Calculated properties

Within PBEsol, Ca4PAsO in I4mm is found to have a conduction-band effective mass of 0.27 m₀. MgCd2ZnSO3 in Pm (-0.8% uniaxial strain along [010]) was studied in HLE16, where its calculated min. direct gap equals 2.176 eV.